Simulation summary

[DFT (r2SCAN)] Co2HfZnZr (#44): mean atomic volume = 16 A^3/atom